Calculated properties

Q: What does r2SCAN give for the (100) surface of Ca5Ge3O11 (space group P-1, no. 2) (terminated by 2 O over Ca (out of CaGe), Ge (out of CaGe) and 2 O)?
A: The theoretical forbidden gap width at the crystal surface is 3.79 eV.

Task: estimate the r2SCAN result for the (210) surface of strontium nitride fluoride (Sr2NF) (space group Fd-3m, no. 227) (terminated by N (out of Sr2N2F2) over Sr, Sr2NF2 (out of Sr2N2F2) and Sr).
Answer: theoretical forbidden gap width at the crystal surface 0.36 eV

Q: What does r2SCAN give for the (10-13) surface of Sr3(BO3)As (space group P6_3/mmc, no. 194) (terminated by a half-occupied layer of As over SrO3)?
A: The theoretical forbidden gap width at the crystal surface is 0.31 eV.

Task: estimate the r2SCAN+rVV10 result for the (001) surface of Ag2CdSnS4 (space group I-42m, no. 121) (terminated by a half-occupied layer of Ag over 2 S).
Answer: theoretical forbidden gap width at the crystal surface 0.61 eV